Within r2SCAN, Cr diffusion via vacancies in tungsten carbide (WC) (space group P-6m2) (substitutional on the W site, paired with V_W) is found to have a Bader charge on Cr at the saddle point of 1.21 e, a transition-state chromium magnetic moment of 1.24 μ_B, a relaxation volume at the saddle point of -2.6 Å^3 and a closest Cr-C contact in the saddle-point configuration of 2.15 Å.

Within r2SCAN, Cr diffusion via vacancies in trimolybdenum silicide (Mo3Si) (space group Pm-3n) (substitutional on the Mo site, paired with V_Mo) is found to have a Bader charge on Cr at the saddle point of 0.31 e, a transition-state chromium magnetic moment of 0 μ_B, a relaxation volume at the saddle point of -6.7 Å^3, a closest Cr-Mo contact in the saddle-point configuration of 2.37 Å and a closest Cr-Si contact in the saddle-point configuration of 2.55 Å.